First-principles data

r²SCAN run on rutile GeO₂, V(O) migration, 2+ charge state (remark: not checked against measurements) finished: 2NN hop barrier (d = 2.68 Å) = 1.71 eV
HSE run on Ba₃ZnTa₂O₉ (P3̄m1, trigonal), (101̄1)-oriented surface, a half layer of ZnO₂ termination above BaO, from the bulk band edges finished: ionisation energy = 6.4 eV
r²SCAN run on Hf₅CN₄ (R3̄m, rhombohedral), (0001)-oriented surface, N termination above Hf, N and Hf finished: work function φ = 6.1 eV
HSE run on cuprite Cu₂O, oxygen vacancy next to hydrogen at an interstitial site finished: binding energy for neutral defects (positive if bound) = 0.38 eV